First-principles data

compound  space group  method  remark  result
tetragonal PbTi2SnO6  #123  DFT-PBE  without LO-TO splitting  highest Γ-point phonon frequency 678 1/cm
tetragonal ThPt2Ge2  #129  optB86b-vdW  -  density of electronic states g(E) within roughly 0.2 eV on either side of the Fermi level 0.404 states/eV per atom